Simulation summary

W on In's site with added H near the interface of amorphous HfO2 on amorphous In3GaZn2O8 (3.0 Å into the amorphous In3GaZn2O8 from interface 1) was studied in r2SCAN meta-GGA (remark: one site in one model; shallow levels aren't counted; the passivant doesn't stay bonded at the defect), where its charge state stable throughout the band gap of amorphous In3GaZn2O8 equals 4 e.

Within r2SCAN+rVV10, initially bare TiN(100), after replacing 1.4 N per nm² by O (0.71 nm² cell) (remark: from a provisional projection) is found to have a mean O-Ti ICOHP for added O bonded to 5 Ti of -2.35 eV and a mean oxygen–titanium bond order (ICOBI) for added oxygen bound to 5 Ti of 0.31.

the gas-phase electron-impact dissociative ionization IrOBr2 + e⁻ → Br⁺ + IrOBr + 2e⁻ was studied in B2GP-PLYP-D3(BJ)//ωB97X-D3(BJ) (remark: not checked against measurements; includes a large, rough spin-orbit shift), where its minimum energy thermochemically required for the reaction at 0 K equals 14.26 eV.

Within transition-state theory on HSE06-D3(BJ)//r2SCAN+rVV10, bis(ethylcyclopentadienyl)ruthenium adsorbed on a full inhibitor layer of butanethiol (bound by BuSH + OH* → C4H9S* + H2O; 3.3 per nm²) on amorphous HfO2 with 6.7 OH per nm² (1.19 nm² cell, gas at 10 Pa) (remark: not checked against measurements; one patch of a glass that a learned potential made; with estimated vibrations) is found to have a log10 of the equilibrium fractional coverage of the molecular (non-dissociated) precursor state at 250 °C, ignoring its reactions of -7.2.

Within optB86b-vdW on r2SCAN geometries, vacancy-mediated ruthenium diffusion in NbC in Fm-3m, #225 (Nb-site substitutional–vacancy pair, vacancy also on the Nb site) (remark: not checked against measurements; activation energies built on it missed their lab check) is found to have an activation energy for migration in three dimensions of 4.42 eV and a maximum saddle-point energy of the dopant-moving jumps, with the lowest dopant–vacancy pair as zero of 2.96 eV.

Within LC-ωPBE-D3(BJ)/SMD//B3LYP-D4, the wet-etch step in which aqueous F⁻ breaks the Si-Ge bond of the SiGe cluster model SiH(GeH3)(OH)-GeH3 (associative attack at 1 molar etchant, with 3 more water molecules included explicitly) (remark: this method missed its lab check) is found to have a free energy of the pre-reaction complex with respect to the isolated reactants at 25 °C of 23.3 kJ mol⁻¹, a ΔG‡(TS1) vs. separated reactants (Si–F formation, 25 °C) of 47.6 kJ mol⁻¹, a Gibbs free energy of the first intermediate (adduct) relative to the separated reactants at 25 °C of 37.8 kJ mol⁻¹, a free energy of the second transition state (Si–Ge bond breaking) relative to the isolated reactants at 25 °C of 61.2 kJ mol⁻¹, a Gibbs free energy of the second intermediate (bond cleaved, new group on the central atom) relative to the separated reactants at 25 °C of 54.3 kJ mol⁻¹ and a Gibbs free energy of TS3 (H transfer) relative to the separated reactants at 25 °C of 57.9 kJ mol⁻¹.

An O atom (bonded to 3 In and 1 Ga at 1.89 to 2.30 Å) in a-InGaZnO4 obtained at a quenching rate of 3 K ps⁻¹ (quenched structure 5, no defects) was studied in LAK on r2SCAN geometries (remark: such values missed their lab check; a learned potential made the glass), where its ¹⁷O quadrupolar coupling constant C_Q equals -1.97 MHz.

Within a mean-field microkinetic model on rev-vdW-DF2 (worse than guessing on published processes), the NiSi2 film grown by thermal ALD from sequential Ni(CH2CHCH2)2 and SiH2I2 exposures, in that order, on Si-terminated NiSi2(111) (doses: 10 Pa for 2 s then 100 Pa for 10 s, with 5 s purges) (remark: this model missed its lab check; growth from the precursor alone may be false; the model has no sink for the precursor's carbon, so any that stays limits growth; saturation is unsure, as dense layers rebuild the surface; no growth of NiSi2, with solid C favoured; that may be false, as this functional puts deposition too far uphill; not yet steady) is found to have a net Ni deposition per ALD cycle at 100 °C of 0.011 atoms/nm², a net Si deposition per ALD cycle at 100 °C of 0.0052 atoms/nm², a net Ni deposition per ALD cycle at 200 °C of 0.021 atoms/nm² and a net Si deposition per ALD cycle at 200 °C of 0.00 atoms/nm².

Within r2SCAN meta-GGA, a struck C lattice atom in C in Fd-3m, #227 (single 42.8 eV recoil along [-1 -0.32 -0.49] in a 184-atom cell at 0 K, 4-fold C coordination, launched 54° from the vector to a bonded neighbour, initial line of flight passing 0.4 Å from the C atom 2.9 Å ahead) (remark: not checked against measurements) is found to have an excess potential energy ΔE_pot over the pristine lattice at the trajectory's highest-energy snapshot of 35.43 eV.

Within r2SCAN with a full core hole, an O atom (neighbours Ga at 1.82 Å (which has 4 O), In at 2.14 Å (5 O), In at 2.19 Å (5 O)) in a-InGaO (In:Ga = 3:1) (defect-free, melt-quenched sample 3, broadened by 1 eV, energy scale aligned to the experimental peak of ZnO) (remark: such values missed their lab check; a learned potential made the glass) is found to have an O K-edge absorption onset at a cross section of 0.25 Mb of 531.69 eV, a center of gravity of the O K-edge absorption from 528 to 548 eV of 538.56 eV, an O K-edge XANES peak energy (peak 1 of 4) of 533.9 eV, an energy position of oxygen K-edge XANES peak 2 of 4 of 538.1 eV, an energy position of peak 3 of 4 in the O K-edge absorption spectrum of 541.0 eV and an oxygen K-edge absorption peak energy (4th of 4 peaks) of 545.0 eV.

Within scalar-relativistic PBE0, an isolated neutral Rh–Sb atom pair (lowest state found, classical two-body scattering using the repulsive portion of V(R), COM collision energy) (remark: not checked against measurements) is found to have a momentum-transport cross section for collisions at 100 eV of 5.31 Å², a momentum-transport cross section for collisions at 300 eV of 3.47 Å², a momentum-transport cross section for collisions at 1000 eV of 1.94 Å² and a momentum-transport cross section for collisions at 3000 eV of 1.06 Å².

The etch step (*O)SiF3 + HF(g) → *OH + SiF4(g) (HF breaking the last Si-O back bond; once the site has reacted with 2 HF) on α-cristobalite SiO2(101) with 4.9 single silanols per nm² (1.63 nm² cell) was studied in RPBE//r2SCAN+rVV10 (remark: not checked against measurements), where its E_ads of the reactant prior to reaction (more negative = stronger binding) equals -0.38 eV, its energy of reaction between the separated reactants and the separated products equals -0.47 eV, its minimum ΔE_rxn over the sites sampled (separated reactants → separated products) equals -0.52 eV, its ΔE from separated reactants to adsorbed products, prior to desorption equals -0.23 eV and its energy of the desorbed gaseous product relative to its adsorbed state equals -0.24 eV.

Within HSE06//r2SCAN+rVV10, a bare GaAs(110) surface (A = 1.35 nm² per surface cell) is found to have a highest occupied energy level of the slab with respect to vacuum of -5.33 eV and a LUMO level of the slab relative to vacuum of -3.91 eV.

Within RPBE//r2SCAN+rVV10, the etch reaction ZnO(s) + 2 HCl(g) + pyridine(g) → ZnCl2(py)(g) + H2O(g) (py = pyridine) of bulk ZnO crystal in P63mc (remark: only r2SCAN+rVV10 has a lab check's verdict) is found to have an overall reaction energy per removed atom of -1.57 eV.

Within ωB97M-V//ωB97X-D3(BJ), gaseous YCl2(SH) (name: dichloro(sulfanyl)yttrium) (remark: not checked against measurements) is found to have a vertical ionisation energy (VIE) of 10.05 eV, an adiabatic ionization energy of 9.38 eV, a vertical electron affinity (VEA) of 1.21 eV, an EA_ad of 1.35 eV and an E(neutral) − E(anion) at the anion's equilibrium geometry of 1.49 eV.

the gas-phase dissociation Ti(OiPr) → Ti + OiPr was studied in ωB97M-V//ωB97X-D3(BJ) (remark: not checked against measurements; a ground state's spin is unsure), where its dissociation energy at 0 K equals 3.87 eV.